{"formula": "BaZn2F6", "sg": "C2/m", "xc": "r2SCAN", "occupation n_5p per Ba atom": 5.9, "barium 5p band centre (filled states only, valence band top at zero) [eV]": -9.22, "occupation n_3d per Zn atom": 10, "zinc 3d band centre (filled states only, valence band top at zero) [eV]": -2.80, "occupation n_2p per F atom": 5.8, "fluorine 2p band centre (filled states only, valence band top at zero) [eV]": -2.31}
{"formula": "PdVTe4", "sg": "Cm", "xc": "r2SCAN+rVV10", "DOS at the Fermi level (SOC included) [per eV per atom]": 0.42}
{"formula": "Hf2Pt2Cu2InAl", "sg": "P-4m2", "xc": "r2SCAN", "DOS at the Fermi level (SOC included) [per eV per atom]": 0.35}
{"formula": "ZrMoB2", "sg": "Amm2", "xc": "r2SCAN", "occupation n_4d per Zr atom": 3.0, "DOS-weighted average of E − E_F over occupied Zr 4d states [eV]": -3.04, "occupation n_4d per Mo atom": 5.2, "DOS-weighted average of E − E_F over occupied Mo 4d states [eV]": -2.93, "occupation n_2p per B atom": 2.5, "DOS-weighted average of E − E_F over occupied B 2p states [eV]": -4.40}